{"compound": "iridium", "space_group": "Fm-3m, No. 225", "system": "Sc dissolved", "method": "r2SCAN", "remark": "this method missed its lab check on differences between solutes", "Q_vac (equilibrium, from the most stable site) [eV]": 4.18}